Simulation summary

1. Li1 O4 Rh1 Ti1 [Imma]: r2SCAN meta-GGA E_form -2.27 eV per atom
2. NbMoN [I41md]: r2SCAN meta-GGA E_form -0.69 eV per atom
3. YMg3Si4 [Amm2]: r2SCAN meta-GGA E_form -0.17 eV per atom
4. Mo4C3 [C2/m]: DFT-LDA E_form -0.09 eV per atom
5. ordered Hg0.5Cd0.5S [P-4m2]: r2SCAN+rVV10 E_form -0.49 eV per atom
6. Mn1 O5 Y2 [C2/m]: r2SCAN meta-GGA E_form -3.21 eV per atom
7. Lu1 Mg1 Ni2 [Fm-3m]: r2SCAN meta-GGA E_form -0.25 eV per atom
8. wurtzite AlAs: r2SCANh E_form -0.65 eV per atom [experimental value: AlAs (F-43m): formation enthalpy = -120 kJ/mol, or -0.6 eV/atom]
9. Ba1 K1 Si2 Te8 Tl1 Zn2 [P222]: HSE06 hybrid DFT E_form -0.68 eV per atom
10. Ba3LaBi3 [R3c]: HSE06 hybrid DFT E_form -1.20 eV per atom
11. TaNb2VIr4Ge4 [I-42m]: r2SCAN meta-GGA E_form -0.67 eV per atom
12. Cu1 Ni3 O4 [P4122]: r2SCAN+U+rVV10 E_form -1.09 eV per atom
13. Na2 O4 Se1 [Fddd]: r2SCAN+rVV10 E_form -1.53 eV per atom [experimental value: formation enthalpy = -254 kcal/mol (298 K)]
14. Be1 Si1 Zr1 [P63/mmc]: r2SCAN meta-GGA E_form -0.79 eV per atom
15. Ba5 Hf4 O14 Pd1 [P4/m]: r2SCAN+rVV10 E_form -3.42 eV per atom
16. Cu1 O8 Ta3 [P21/c]: HSEsol E_form -2.66 eV per atom
17. Na3SnBi2 [P4/mmm]: r2SCAN+rVV10 E_form -0.32 eV per atom
18. RbTaTeO6 [Imma]: r2SCAN meta-GGA E_form -2.15 eV per atom
19. MnFe2Pt [P4/mmm]: r2SCAN meta-GGA E_form -0.21 eV per atom
20. Hf6 N15 Sc8 Zn1 [R-3m]: r2SCAN meta-GGA E_form -1.99 eV per atom
21. ScMnCo4Al2 [I41/amd]: r2SCAN meta-GGA E_form -0.37 eV per atom
22. N1 Ta1 [I41md]: r2SCAN meta-GGA E_form -1.30 eV per atom [experimental value: N1 Ta1 (hexagonal): formation enthalpy = -251 kJ/mol (298 K)]
23. AgPd4O5 [P42/m]: r2SCAN meta-GGA E_form -0.51 eV per atom
24. α-NaAlO2: r2SCAN meta-GGA E_form -2.79 eV per atom [experimental value: NaAlO2 (Pna21): formation enthalpy = -1136 kJ/mol (298 K)]